Rb2Ba2Mg7Ga4F24 (Fd-3m), (100) surface plane by DFT-r2SCAN => surface energy σ 0.43 J m⁻²
Ti-W compound TiW3 (R-3m), (11-20) surface plane by DFT-r2SCAN => surface energy σ 3.05 J m⁻²